When orthorhombic B2CoFe (space group Amm2) is calculated with PET-OMat-S (machine-learned potential), the polycrystalline shear modulus in the Voigt-Reuss-Hill approximation is 143.9 GPa, the VRH Young's modulus is 368.5 GPa, the VRH Poisson's ratio is 0.280, the longitudinal sound velocity v_l (polycrystalline) is 8.089 km s⁻¹, the transverse acoustic velocity v_T in polycrystalline form is 4.469 km s⁻¹ and the Debye temperature derived from elastic moduli is 745.7 K. When cubic Ba2CdO6Se (space group Fm-3m) is calculated with r2SCAN, the polycrystalline shear modulus in the Voigt-Reuss-Hill approximation is 67.14 GPa, the VRH Young's modulus is 171.9 GPa, the second-order elastic constant C11 is 216.6 GPa, the second-order elastic constant C12 is 87.32 GPa and the second-order elastic constant C44 is 68.87 GPa. When orthorhombic O3PbZn2 (space group Immm) (same cell size and shape as BaZn2O3) is calculated with SevenNet-l3i5 (machine-learned potential), the polycrystalline shear modulus in the Voigt-Reuss-Hill approximation is 30.87 GPa, the VRH Young's modulus is 83.49 GPa, the VRH Poisson's ratio is 0.352, the longitudinal sound velocity v_l (polycrystalline) is 4.205 km s⁻¹, the transverse acoustic velocity v_T in polycrystalline form is 2.008 km s⁻¹ and the Debye temperature derived from elastic moduli is 279.3 K. We ran PET-OMat-S (machine-learned potential) on La2RhNiB2N2 (space group P-4m2) and found that its polycrystalline shear modulus in the Voigt-Reuss-Hill approximation is 66.90 GPa, its VRH Young's modulus is 175.4 GPa, its second-order elastic constant C11 is 206.8 GPa, its second-order elastic constant C12 is 134.5 GPa, its second-order elastic constant C13 is 115.4 GPa and its second-order elastic constant C33 is 247.9 GPa. When hexagonal AuInSc (space group P-62m) is calculated with SevenNet-0 (machine-learned potential), the polycrystalline shear modulus in the Voigt-Reuss-Hill approximation is 11.89 GPa, the VRH Young's modulus is 34.06 GPa, the second-order elastic constant C11 is 105.9 GPa, the second-order elastic constant C12 is 81.77 GPa, the second-order elastic constant C13 is 76.10 GPa and the second-order elastic constant C33 is 86.50 GPa. When cubic Cu7In (space group Fm-3m) is calculated with PET-OMat-S (machine-learned potential), the polycrystalline shear modulus in the Voigt-Reuss-Hill approximation is 40.24 GPa, the VRH Young's modulus is 108.7 GPa, the second-order elastic constant C11 is 149.5 GPa, the second-order elastic constant C12 is 107.7 GPa, the second-order elastic constant C44 is 62.24 GPa and the VRH Poisson's ratio is 0.351. We ran MACE-MPA-0 (machine-learned potential) on cubic Co5NiSe8 (space group F-43m) and found that its polycrystalline shear modulus in the Voigt-Reuss-Hill approximation is 37.79 GPa, its VRH Young's modulus is 100.5 GPa, its second-order elastic constant C11 is 151.1 GPa, its second-order elastic constant C12 is 72.06 GPa, its second-order elastic constant C44 is 36.67 GPa and its VRH Poisson's ratio is 0.330. When monoclinic TaW6 (space group C2/m) is calculated with GFN1-xTB (tight binding), the polycrystalline shear modulus in the Voigt-Reuss-Hill approximation is 153.3 GPa, the VRH Young's modulus is 394.6 GPa, the VRH Poisson's ratio is 0.287, the longitudinal sound velocity v_l (polycrystalline) is 5.315 km s⁻¹, the transverse acoustic velocity v_T in polycrystalline form is 2.903 km s⁻¹ and the Debye temperature derived from elastic moduli is 376.7 K.